DFT results

Calculations on the (010) facet of MnNiRh$_2$Ga$_2$ (Immm, #71) with r²SCAN yield a workfunction of 4.7 eV.

With HSE06, we obtain for ZnBeGeSiN$_4$ (Pmc2$_1$, #26) a mean atomic volume of 10 Å³ per atom.

Calculations on KCa$_4$Co$_8$GaGe$_7$ (I4mm, #107) with r²SCAN+rVV10 yield a crystallographic density D$_x$ of 5.50 g/cc, a decomposition energy (negative if stable) of 73 meV/atom, a cohesive energy (E$_{coh}$) of 4.18 eV atom⁻¹ and a density of states at the Fermi level of 0.44 per eV per atom.

With B3LYP, we obtain for Rh$_2$As (Fm$\bar{3}$m, #225) a mean atomic volume of 16 Å³ per atom.